First-principles data

Calculations on the (100) surface of LaAuAl (Imm2) (6.9 Å film) with r²SCAN yield a computed electronic band gap of 0.0 eV.